Calculated properties

At the DFT-r2SCAN level, amorphous Si90Al10 oxynitride with 85% N (remark: a learned potential made the glass) shows a static dielectric constant of 7.87.

According to DFT-r2SCAN, glassy Si0.56Y0.3Al0.14O0.71N0.71 (remark: a learned potential made the glass) has a static dielectric constant of 11.6.

According to DFT-r2SCAN, glassy Si0.51B0.49O1.39N0.24 (remark: a learned potential made the glass) has a static dielectric constant of 4.07.

At the DFT-r2SCAN level, amorphous Si59Al35Y6 oxynitride with 50% N (remark: a learned potential made the glass) shows a static dielectric constant of 9.11.

According to DFT-r2SCAN, glassy Al2O3-TiO2-SrO (molar ratio 44.9:37.7:17.4) (remark: a learned potential made the glass) has a static dielectric constant of 13.4.

At the DFT-r2SCAN level, glassy GeO2-doped ZnO (24 mol% GeO2) (remark: a learned potential made the glass) shows a static dielectric constant of 10.8.

According to DFT-r2SCAN, glassy Si0.56B0.44O0.75N0.69 (remark: a learned potential made the glass) has a static dielectric constant of 5.76.

According to DFT-r2SCAN, glassy GeO2/SiO2-doped ZnO (13 mol% GeO2 and 10 mol% SiO2) (remark: a learned potential made the glass) has a static dielectric constant of 11.6.

According to DFT-r2SCAN, glassy Si0.94Ca0.06O0.78N0.78 (remark: a learned potential made the glass) has a static dielectric constant of 6.48.

At the DFT-r2SCAN level, amorphous Al54Si29Li17 oxide (remark: a learned potential made the glass) shows a static dielectric constant of 6.99.

At the DFT-r2SCAN level, amorphous B52Si48 oxynitride with 25% N (remark: a learned potential made the glass) shows a static dielectric constant of 4.57.

At the DFT-r2SCAN level, glassy La0.91Hf0.09O1.32N0.15 (remark: a learned potential made the glass) shows a static dielectric constant of 25.6.